DFT results

r²SCAN gives Ni6Si2B in P-62m a formation enthalpy of -0.47 eV per atom.
r2SCAN+DMFT at 600 K, paramagnetic predicts that BiCu3O6 in Cmmm has a largest DMFT instantaneous local moment m_inst along the spin quantisation axis of 0.93 μB, a largest PM-state long-lived site magnetic moment along one axis calculated with DMFT of 0.41 μB and a charge gap of the paramagnetic DMFT solution of 0.0 eV.
optB86b-vdW gives HfCu in P4/nmm a V/N of 16.6 A^3/atom.
r²SCAN predicts that the (21-31) surface of TiSe in P-6m2 has an E_surf of 1.07 J m-2.
PBEsol predicts that ScAuGe in P63mc has an average linear CTE at 300 K from full quasi-harmonic PBEsol calculations of 13.2 ppm/°C and a fraction of the positive contribution to thermal expansion canceled by modes with negative Grüneisen parameters at 300 K (PBEsol) of 0.00 %.
r²SCAN predicts that Ti6TlSb in Amm2 (nonmagnetic calculation) has a formation enthalpy of -0.23 eV per atom.
r²SCAN predicts that Nd2LuOs2 in Immm has a bulk modulus B of 91 GPa.
r2SCANh gives Cr2SiO4 (chromium(II) orthosilicate) in Fddd a computed minimum direct band gap of 3.58 eV, a density of 4.27 g/cm3 and an energy relative to competing phases of 56 meV atom⁻¹.
derived from r2SCAN and from the RPA on formation and cohesion (on r2SCAN's orbitals) predicts that Cu3TaTe4 (copper tantalum telluride) in P-43m has a formation energy difference (RPA − DFT) of -0.014 eV per atom.
r²SCAN gives LaIn2Br5 in Pnma a G-modulus of 9 GPa and a Young's modulus (Y) of 23 GPa.
r2SCAN+rVV10 predicts that ZnRh2O4 (zinc rhodium oxide) in Fd-3m has a density of 7.26 g/cm3, an energy relative to competing phases of -28 meV atom⁻¹ and an atomization energy per atom of 4.71 eV per atom.
r²SCAN predicts that a CdZnMnTe3(001) slab in Imm2 (different surface termination) (remark: may be polar) has an E_surf of 1.18 J m-2.